First-principles data

Crystal; Space group; Theory; Remark; Bulk modulus B0 [GPa]
CuY6Se3S2; C2/m, no. 12; DFT (PBEsol); -; 85
Ni3CoFe; R3m, no. 160; PET-OMat-S (machine-learned potential); -; 173
Zn3Al5; R-3m; DFT (r2SCAN); -; 89
Hf4Zr4C4N; C2/m; PET-MAD-S 1.6 (machine-learned potential); -; 140
Pt8Nb3Ta; Immm, no. 71; DFT (PBEsol); -; 267
AlRu5Ti4; P4/mmm, no. 123; HSE12s; -; 249
CsRbCdNiF6; F-43m; hybrid DFT (HSE06); not the ground state; 68
Al2InP2As; P63mc, no. 186; DFT (PBEsol); -; 74